We ran PBE on Mn3 Na1 O6 [C2/m] and found that its energy of formation is -1.72 eV per atom.
When B2 Eu1 H4 O2 [P1] is calculated with r²SCAN, the energy of formation is -1.30 eV per atom.
When BaPdRuO5 [Cmcm] is calculated with r²SCAN, the energy of formation is -1.53 eV per atom.
When Al1 Eu1 Na1 Nb1 O6 [Cm] is calculated with r²SCAN, the energy of formation is -2.97 eV per atom.
We ran rev-vdW-DF2 on ditellurium bromide [C2/m] and found that its energy of formation is -0.13 eV per atom. In experiments on Te2Br (phase not stated), the formation enthalpy is -48.2 kJ/mol (298 K, e.m.f. of galvanic cells).
When Fe2 H7 La1 [Pmma] is calculated with r²SCAN, the energy of formation is -0.24 eV per atom.
When Al1 Ir2 Mn1 [I4/mmm] is calculated with r²SCAN, the energy of formation is -0.75 eV per atom.
We ran r²SCAN+U on Fe2 O5 Tl1 [P-1] and found that its energy of formation is -1.22 eV per atom.
We ran r²SCAN+D4 on Cl2 O3 Se1 [Cm] and found that its energy of formation is -0.23 eV per atom.
We ran r²SCAN+U on Mn2VO3(PO4) [Cm] and found that its energy of formation is -2.41 eV per atom.
We ran PBE on As1 Cu1 Rb2 [Cmcm] and found that its energy of formation is -0.31 eV per atom.
When N3 O6 Pb1 Tl1 [P1] is calculated with r²SCAN, the energy of formation is -0.43 eV per atom.